crystal  symmetry  case  functional  remark  substitution energy [eV]
Ge8SSe7  Pm  I substituting for Se (site 3 of 5), 1 in 14  PET-OMAD-S (machine-learned potential)  doubtful: it includes the strain energy of another functional's geometry  0.39
hexagonal PdZrAs  P6$_3$/mmc  Zr-site Hf ($\mathrm{Hf_{Zr}}$) (site 1 of 2), 1-in-16 replacement  GGA-PBEsol  -  0.47
trigonal Ni$_6$ZrGe$_6$  P$\bar{3}$1m  Ge-site Ga ($\mathrm{Ga_{Ge}}$) (site 2 of 3), 1-in-18 replacement  PET-OMAD-S (machine-learned potential)  -  -0.26
triclinic InZn$_3$AgS$_5$  P1  Zn-site Mg ($\mathrm{Mg_{Zn}}$) (site 1 of 6), 1-in-12 replacement  r²SCAN  -  -1.32
Cs4HClBr2  P2/m  I substituting for Cl, 1 in 4  GGA-PBEsol  -  0.88
tetragonal GaPd$_2$Y$_3$  P4/mmm  Y-site Ti ($\mathrm{Ti_{Y}}$) (8-fold site), 1-in-12 replacement  GGA-PBEsol  -  1.18
tetragonal strontium orthostannate (Sr$_2$SnO$_4$)  P4$_2$/ncm  Sn-site Hf ($\mathrm{Hf_{Sn}}$), 1-in-4 replacement  HSE  -  -5.77
Co2ZrSi2  I4/mmm  Ge substituting for Si, 1 in 10  PET-MAD-S 1.6 (machine-learned potential)  -  0.82
triclinic Sn$_2$CdPbSe$_4$  P$\bar{1}$  Pb-site Sb ($\mathrm{Sb_{Pb}}$), 1-in-4 replacement  HSE  -  1.57
HfAuIn  F-43m  Cd substituting for Au, 1 in 16  WC  doubtful: it includes the strain energy of another functional's geometry  2.06
NbTe4  C2/c  Ge substituting for Nb, 1 in 6  r²SCAN  doubtful  2.91
monoclinic magnesium chromate (MgCrO$_4$)  C2/m  O-site P ($\mathrm{P_{O}}$) (site 3 of 5), 1-in-32 replacement  r2SCAN+rVV10  -  4.12
Sc2RuBi  P4/mmm  Mn substituting for Sc, 1 in 16  GGA-PBEsol  doubtful  1.90
orthorhombic In$_2$BaS$_2$Se$_2$  Cccm  S-site P ($\mathrm{P_{S}}$), 1-in-8 replacement  r2SCAN+D3(BJ)-ATM  -  2.65
ThSi2-type yttrium disilicide  I4$_1$/amd  Y-site vanadium, 1-in-10 replacement  r²SCAN  doubtful: it includes the strain energy of another functional's geometry  3.24
tetragonal ditantalum silicide (Ta$_2$Si)  I4/mcm  Ta-site Ni ($\mathrm{Ni_{Ta}}$), 1-in-16 replacement  PET-OMat-S (machine-learned potential)  -  1.31
TaRh  P4/nmm  Hf substituting for Ta, 1 in 16  r2SCAN+SOC  doubtful: it includes the strain energy of another functional's geometry  -0.19
Sc3CP  Cmcm  N substituting for C, 1 in 6  r²SCAN  -  -2.41
alpha-molybdenum diboride  P6/mmm  Mo-site Ga ($\mathrm{Ga_{Mo}}$), 1-in-8 replacement  r²SCAN  -  2.77
rhombohedral RhTa$_2$C  R$\bar{3}$m  Ta-site Nb ($\mathrm{Nb_{Ta}}$), 1-in-14 replacement  HSE  -  0.15
WFeCo2  P4/mmm  Ti substituting for W, 1 in 8  optB88-vdW  doubtful: it includes the strain energy of another functional's geometry  -0.95
monoclinic CdPbSe$_2$  C2/m  Pb-site Al ($\mathrm{Al_{Pb}}$) (site 1 of 2), 1-in-12 replacement  TM  doubtful: it includes the strain energy of another functional's geometry  0.43
NbS  P3m1  Sn substituting for Nb, 1 in 18  SevenNet-0 (machine-learned potential)  -  2.42
tetragonal AgPd$_5$P  P4/mmm  Ag-site Hg ($\mathrm{Hg_{Ag}}$), 1-in-4 replacement  r²SCAN  -  -0.56
anti-CdI2-type dititanium oxide  -  Ti-site Nb ($\mathrm{Nb_{Ti}}$), 1-in-18 replacement  GAM  doubtful: it includes the strain energy of another functional's geometry  1.09
orthorhombic calcium titanate  Pnma  Ti-site Zr ($\mathrm{Zr_{Ti}}$), 1-in-8 replacement  r2SCAN+D3(BJ)  -  -0.38
rhombohedral NbCu$_3$SeTe$_3$  R3m  Se-site Cl ($\mathrm{Cl_{Se}}$), 1-in-4 replacement  SevenNet-l3i5 (machine-learned potential)  -  0.19
silver (Ag)  -  substitutional Ge atom ($\mathrm{Ge_{Ag}}$), 1-in-27 replacement  HSE  doubtful  0.23
monoclinic NiPd$_3$Ge$_4$  Pm  Ge-site As ($\mathrm{As_{Ge}}$) (next to 2 Ge, 2 Ni and 4 Pd), 1-in-16 replacement  MACE-MPA-0 (machine-learned potential)  -  0.17
tetragonal Zn$_3$Ni$_2$Nb  P4/mmm  Ni-site Mn ($\mathrm{Mn_{Ni}}$), 1-in-8 replacement  r²SCAN  -  0.37
β-magnesium molybdate  C2/m  Mo-site Ta ($\mathrm{Ta_{Mo}}$) (site 2 of 2), 1-in-4 replacement  r²SCAN  -  -0.01
monoclinic Sn$_2$PbK$_2$Se$_4$  C2/m  Sn-site Ge ($\mathrm{Ge_{Sn}}$), 1-in-12 replacement  r2SCAN+rVV10  -  0.38